Calculated properties

formula & system & theory & remark & forward reaction barrier from the adsorbed state [eV] & E_TS relative to separated reactants [eV] & ΔE‡_rev (referenced to an intermediate) [eV] & ΔE‡_overall, largest rise from any state to a subsequent one, desorption step included [eV] \\
\hline
α-cristobalite SiO2(101) with 4.9 single silanols per nm² & reaction O-MoCl2(OH)2* + H2O → O-MoCl(OH)3* + HCl (co-reactant's ligand exchange; following O-H* + MoCl5 → O-MoCl4* + HCl and then O-MoCl4* + H2O → O-MoCl3(OH)* + HCl and then O-MoCl3(OH)* + H2O → O-MoCl2(OH)2* + HCl; the grafted Mo is bonded to one O of the surface), 1.63 nm² cell & HSE06-D3(BJ)//r²SCAN+rVV10 & r2SCAN+rVV10 missed its lab check on barriers; a lower path may exist; other bonds change too & 0.66 & -0.04 & 0.48 & 0.98 \\